Calculated properties

Q: What does DFT-PBEsol give for ZnHg4Se2Te3 (Cm, no. 8)?
A: The volume is 31 Å³ per atom.

Q: What does r²SCAN-L give for the neutral point defect H(i) in Zr2RuGe2 (P4/mbm, no. 127) (relative to the pure elements, supercell of 30 atoms) (remark: doubtful: it includes the strain energy of another functional's geometry)?
A: The energy of formation is -0.7 eV.

Q: What does r²SCAN+SOC give for Mg5Zr4(110) (I4/mmm, no. 139) (thickness t = 13.9 Å)?
A: The theoretical band gap is 0.0 eV.

Task: estimate the HISS result for the (10-10) surface of BaAu5 (P6/mmm) (12.0 Å film) (remark: doubtful: it includes the strain energy of another functional's geometry).
Answer: surface energy 0.9 J/m²

Task: estimate the DFT-PBEsol result for Ru2Ni3Al2Si3 (Amm2, no. 38).
Answer: formation enthalpy -0.6 eV/atom

Task: estimate the DFT-PBEsol result for Sc2ZrNi4Si4 (Immm, no. 71).
Answer: bulk elastic modulus 164 GPa

Q: What does DFT-HSE06 give for the point defect Sb(Ti) in Ti2GaN MAX phase (1 out of 16)?
A: The mean density of states in a window of roughly ±0.4 eV centred on EF is 0.336 states/eV per atom.

Task: estimate the LAK result for KIrSe2 (R-3m, no. 166) (remark: doubtful).
Answer: effective mass of electrons 0.35 mₑ